r2SCAN+rVV10 gives the reaction C4H12NOSi* + H* → C4H13NOSi at a full inhibitor layer of bis(dimethylamino)dimethylsilane (bound by SiMe2(NMe2)2 + H* → SiC4H12N* + C2H7N; 2.1 per nm²) on a-SiO₂ slab with 4.1 surface OH per nm² (1.45 nm² supercell) (remark: one patch of a glass that a learned potential made; the slab has a lower form) an O–Si bond length of the newly formed bond in the product of 1.66 Å.

r2SCAN+rVV10 gives the reaction H2O(g) → OH* + H* (dissociative adsorption; OH goes to the Si atom and H to the C atom) at an atom of a step's edge and the lower terrace's nearest (bare C and bare Si) on 4H-SiC(0001) with bilayer-height steps and H termination away from the reaction site (2.62 nm² surface cell) a length of the newly formed O-Si bond in the product of 1.66 Å and a length of the newly formed H-C bond in the product of 1.10 Å.